Crystal  Symmetry  Case  Theory  Remark  Result
gas-phase dissociative ionization e⁻ + Al(C5Me5)Me → Al(C5Me5)⁺ + CH3 + 2 e⁻  -  -  PBE0-D3(BJ)//ωB97X-D3(BJ)  not checked against measurements  minimum energy thermochemically required for the reaction at 0 K 8.06 eV
*CH₃C(O)O → *CH₃CO + *O over Rh(111)  -  -  r²SCAN+rVV10//rev-vdW-DF2  the same calculation in rev-vdW-DF2 missed its lab check; the slab's lower magnetic state isn't used  energy barrier for the surface reaction from the adsorbed initial state 1.10 eV
HNMe2 adsorbed on hydroxylated monoclinic HfO2(001), with 7.6 bridging OH per nm²  -  coverage 0.95 per nm², intact  r²SCAN+rVV10  not checked against measurements  adsorbate binding energy Eb (more negative = stronger binding) -1.20 eV
Ir(PF3)4 adsorbed on Ir(111)  -  -  rev-vdW-DF2  some starts fell apart, so it may be short-lived  adsorbate net charge from Bader charge analysis -0.31 e; ΔWF on adsorption, 1.61 nm² per adsorbate 0.12 eV; largest harmonic frequency of the adsorbed species 869 cm-1
InMe3 adsorbed on a free monolayer of h-BN  -  coverage 0.74 per nm², intact  r²SCAN+rVV10  -  closest-contact distance between adsorbate In and surface N atoms not bonded to each other 2.93 angstrom
orthorhombic Al₆Re  Cmcm  Al vacancy (V_Al), the 8g Al site  r²SCAN + dilute-defect thermodynamics  not checked against measurements  effective defect formation energy in the stoichiometric compound at low temperature 2.27 eV
clean (100) surface of TiN  -  reaction Ru(chd)(CO)3 → C9H7O3Ru* + H* (by C-H scission, on the surface's metal atoms; Ru(chd)(CO)3 = tricarbonyl(1,3-cyclohexadiene)ruthenium) at a full inhibitor layer of butylphosphonic acid (bound by BuPO3H2 → PC4H10O3* + ½ H2; 5.6 per nm²), 1.78 nm² cell, gas at 10 Pa  transition-state theory on optB88-vdW//r²SCAN+rVV10  not checked against measurements; a surface atom is drawn up, over an unknown barrier; from a constrained structure, not a true saddle; its electronic state is in doubt; with estimated vibrations  log10 of the first-order rate constant for reaction of the adsorbed species, in s⁻¹, at 250 °C -79.6
fcc Cu  -  vacancy–Zr complex (V_Cu–Zr_Cu), in the lowest form on its migration path  DFT (r2SCAN)  the same calculation in PBEsol missed its lab check  P_min, lowest principal value of the elastic dipole tensor Pij (P > 0 for expansion) 1.8 eV; median of the three elastic dipole tensor eigenvalues (positive when the crystal tends to expand) 8.4 eV; elastic dipole tensor, max. principal value (> 0 for expansion) 8.8 eV
Ru(0001), with a quarter layer of O in hcp hollows (2×2)  -  Si atom (in H4NSi3; bonded to 2 H and N, and to Ru of the surface) of reacted trisilylamine (split into H4NSi3 (on O and Ru) and 5 × H (on Ru)), coverage 0.99 per nm²  r²SCAN ΔSCF on r²SCAN+rVV10 geometries  its lab check passed, but had no case like this; other products may be lower  Fermi-referenced Si 2p3/2 XPS binding energy calibrated to a single measured peak 99.63 eV
cubic Si  Fd-3m  in shear on (110) along [001], other stresses relaxed  DFT (r2SCAN)  -  shear-induced dilatation at 1.4% shear strain 0.0 %; shear-induced dilatation at 3.5% shear strain 0.0 %; shear-induced dilatation at 7% shear strain 0.0 %; shear-induced dilatation at 10.5% shear strain 0.0 %; shear-induced dilatation at 14% shear strain 0.0 %; shear-induced dilatation at 17.5% shear strain -0.2 %
gaseous TeCl(NEtMe)⁺  -  doublet, cation of: chloro(ethylmethylamido)tellurium  ωB97X-D3(BJ)  the ion is at best metastable  q_Hirshfeld(Te) 0.60 e; q_Hirshfeld(Cl) 0.01 e; NMeEt ligand charge (Hirshfeld) 0.39 e; integrated spin density on the Te atom (Hirshfeld partitioning) 0.45; integrated spin density on the Cl atom (Hirshfeld partitioning) 0.05; Hirshfeld spin population (Nα − Nβ) of the N(Et)Me group 0.51
the aqueous cleavage of the Si-Si bond of SiH2(SiH3)-SiH3 (a cluster model of silicon) by NH3  -  3 further explicit waters, etchant at 1 mol/L, direct path with no adduct  PBE0-D3(BJ)/SMD//B3LYP-D4  this method missed its lab check  reactant-complex free energy at 25 °C, referenced to the free reactants 31.4 kJ/mol; ΔG‡ of the first step (concerted Si–N formation and Si–Si cleavage) measured from the separated reactants at 25 °C 141.9 kJ/mol; relative Gibbs energy ΔG of the intermediate (bond cleaved, incoming group bound to the central atom, 25 °C, separated reactants as zero) 139.7 kJ/mol; TS2 free energy vs. free reactants (2 H transfers, 25 °C) 145.7 kJ/mol; relative Gibbs energy of the post-reaction complex (25 °C, separated reactants as zero) -3.4 kJ/mol
homogeneous gas-phase protolytic reaction between TiBr₄ and N₂H₄ producing Ti(NH₂NH)Br₃ and HBr  -  -  PBE0-D3(BJ)//ωB97X-D3(BJ)  the same calculation in ωB97M-V missed its lab check on transition metals' reaction enthalpies  enthalpy of reaction at 298 K -0.3 kJ/mol
SiMe3(OH) adsorbed on bare cubic TaN(100), distorted  -  coverage 0.65 per nm², reacted: split into SiC3H9 (on N) and OH (on Ta), 1 Si-O bond opened  vdW-DF2  the same calculation in r2SCAN+rVV10 missed its lab check; the thin slab distorts; the surface is metastable, as it has a lower form; other products may be lower  reactive adsorption energy E_ads vs. gas-phase adsorbate (more negative = stronger binding) -1.20 eV
vacant O site near the boundary between non-crystalline Hf₀.₅Zr₀.₅O₂ and non-crystalline SiO₂  -  2.7 Å into the amorphous Hf0.5Zr0.5O2 from interface 1, at a site bonded to 2 Hf + 1 Zr  HISS  one site in one model; the glass itself may hold the carrier; includes a wider rearrangement of the stack; not converged with the cell's size; a lower structure may be missing; the same calculation in HSE06 missed its lab check  (+2/0) charge transition level above the VBM of amorphous Hf₀.₅Zr₀.₅O₂ 5.17 eV
gaseous Te(SiMe3)F  -  name: fluoro(trimethylsilyl)tellurium  CCSD(T)//ωB97X-D3(BJ)  not checked against measurements  IE_v 8.30 eV; AIE 8.04 eV; EA_vert 0.53 eV; EA_ad (rearranged anion structure) 1.96 eV; vertical detachment energy of the rearranged negative ion 3.36 eV
hexagonal Mg  P6₃/mmc  1/3[2-1-10](0001) slip  DFT (r2SCAN)  not checked against measurements  unstable stacking-fault energy, relaxed only along the normal 322 mJ/m²; fractional slip displacement at the energy maximum, relaxed only along the plane normal 0.5; τ_max (relaxed only along the normal) 3.23 GPa
glassy InGaZnO₄  -  O atom (of those within 4 Å) whose 1s level changes most at an O vacancy holding one H (charge -1; with two electrons trapped on metals)  LAK ΔSCF on r²SCAN geometries  not checked against measurements; a learned potential made the glass; some sites may ionize in a larger cell; some sites aren't minima in HSE06; some sites include a lasting rearrangement of the glass; most sites are probably less stable than at charge +1  O 1s XPS BE shift variability between sites (1 SD, n = 47) 0.51 eV
CsCl-type YCu  -  r2SCAN structure  r²SCAN + SOC + Boltzmann transport with a constant relaxation time  the same calculation in r2SCAN missed its lab check on Hall coefficients for a constant mean free path  295 K ordinary Hall coeff. (low field, − for electrons, + for holes) 0.947 ×10⁻¹⁰ m³/C
H₂O₂-induced oxidation in water of the Ga–N linkage in a Ga(OH)₂(H₂O)–NH₂ cluster representing GaN  -  3 further explicit waters, etchant at 1 mol/L, multistep oxidation  LC-ωPBE-D3(BJ)/SMD//B3LYP-D4  this method missed its lab check; the metal has fewer neighbors than in many solids, so may react far more easily than its film; the metal may hold too few waters; ωB97M-V's barriers on metals are below measured ones  Gibbs energy of activation at 25 °C taken as the largest increase from the reactants or any preceding minimum 188.4 kJ/mol; log10 of the Eyring rate constant per bond (s⁻¹) at 25 °C and 1 M etchant -20.2
bare Co(0001)  -  reaction MoCl5 → MoCl4* + Cl* at a full inhibitor layer of 3-hexyne (bound by hexyne → C6H9* + ½ H2; 3.4 per nm²), 1.47 nm² cell, gas at 10 Pa  transition-state theory on optB88-vdW//r²SCAN+rVV10  not checked against measurements; each molecule is taken to wait as the bound ion; from a constrained structure, not a true saddle; the adsorbed precursor is ionized, so this holds only at about one per cell; with estimated vibrations  Arrhenius activation energy for reaction from the adsorbed state (400 °C) 0.50 eV; log10 of the first-order rate constant for reaction of the adsorbed species, in s⁻¹, at 400 °C 8.4; log10 of forward reaction events per site per second at 400 °C, disregarding the reverse reaction 4.1
A-La₂O₃  -  O vacancy (V_O), charge -2, spin 1, on the O site with 4 La at a mean 2.39 Å, about C3v symmetry, nucleus: O with 4 La at 2.31 to 2.44 Å, 2.42 Å from the atom with the most spin, mean of 3 alike  r²SCAN on HSE06 geometries  in a test radical the isotropic part was over 25% off the all-electron value  ¹⁷O isotropic hyperfine coupling constant -3.46 MHz; ¹⁷O axial hyperfine parameter b with A∥ = a + 2b -1.63 MHz
bilayer of PtSSe (S-Pt-Se from the bottom) on H-MoTe2 in AbA AcB stacking  -  sites lettered from the bottom, anions in capitals, strained to a common lattice  optB86b-vdW  not checked against measurements  electrostatic potential offset between vacuum plateaus (top minus bottom) 496.4 mV
monoclinic ordered Hf₀.₅Zr₀.₅O₂  Pc  N-for-O substitution (N_O), polar orthorhombic phase, Hf and Zr in alternate (001) planes, charge +3, on the O site with 2 Zr at 2.04 to 2.16 Å and 1 Hf at 2.13 Å  DFT (r2SCAN)  -  net atomic charge from Bader analysis for one Zr atom 3.1 Å from the center of the defect 2.65 e; net atomic charge from Bader analysis for one O atom 3.1 Å from the center of the defect -1.32 e; 2-atom average of the O net atomic charge (Bader) at 3.2 Å from the defect center -1.33 e; net atomic charge from Bader analysis for one Zr atom 3.5 Å from the center of the defect 2.68 e; net atomic charge from Bader analysis for one Hf atom 3.5 Å from the center of the defect 2.65 e; net atomic charge from Bader analysis for one O atom 3.7 Å from the center of the defect -1.34 e
gaseous 1,3-C4F6  -  name: hexafluoro-1,3-butadiene  CCSD(T)//ωB97X-D3(BJ)  -  IE_v 10.28 eV; AIE 9.28 eV; EA (adiabatic) 0.22 eV
Si replacing Al at the (112)[1-10] STGB in θ-CuAl₂  -  one solute atom per 0.83 nm²  DFT-PBEsol  not checked against measurements; the fracture surfaces are metastable  effect of solute on work of separation, per solute atom, Rice-Wang (positive = cohesion-enhancing, negative = embrittling), without solute rearrangement to other surface sites -0.09 eV
gas-phase dissociation SiHEt3⁺ → SiEt3 + H⁺  -  -  ωB97M-V//ωB97X-D3(BJ)  not checked against measurements  fragmentation energy at 0 K 8.59 eV
the gas-phase dissociative electron attachment e⁻ + WMe6 → WMe5⁻ + CH3  -  -  B2GP-PLYP-D3(BJ)//ωB97X-D3(BJ)  not checked against measurements  minimum energy thermochemically required for the reaction at 0 K 0.74 eV
single Al adatom at a B-type step on Al(111)  -  -  transition-state theory on PBEsol with r²SCAN+rVV10's prefactor  the same calculation in r2SCAN+rVV10 missed its lab check on barriers  intralayer hop rate per path on the terrace, 25 °C 1.6e+11 s⁻¹
atomic C adsorbate on the Mo₃Si(110) surface with Si termination  -  -  RPBE//rev-vdW-DF2  the same calculation in rev-vdW-DF2 missed its lab check  formation energy w.r.t. CH₄(g) + H₂(g) 2.74 eV
HF on amorphous SiO₂ carrying OSiMe3 and OH at 2.1 and 2.1 per nm², respectively  -  coverage 0.69 per nm², intact  r²SCAN+rVV10  distant slab atoms move, so it may depend on the cell's size; one small patch, and a learned potential made the glass; the surface is metastable, as it has a lower form  substrate deformation energy E_def,sub 0.19 eV; adsorbate preparation energy 0.05 eV; adsorbate-surface interaction energy relative to the deformed fragments -0.82 eV; nonlocal dispersion contribution to the adsorption energy -0.06 eV; ZPE change on adsorption 0.08 eV; highest adsorbate harmonic frequency 3214 cm-1
orthorhombic Ni₂Si  Pnma  exchange of a host Ni atom with a neighboring Ni vacancy, 2.54 Å jump with fractional vector -0.29, -0.5, 0.15, from the 4c Ni site whose nearest neighbor is Si at 2.32 Å to the 4c Ni site whose nearest neighbor is Si at 2.29 Å  DFT (r2SCAN)  not checked against measurements  energy barrier Eb 0.98 eV; energy barrier for the reverse jump 0.97 eV